Calculated properties

orthorhombic Ru2AgCu3 (space group #38), +3% uniaxial strain along [001]
functional: r²SCAN+SOC
volume: 13.5 Å³/atom

tetragonal Ti3HfCN3 (space group #123), +3% uniaxial strain along [110]
functional: GFN1-xTB (tight binding)
volume: 9.9 Å³/atom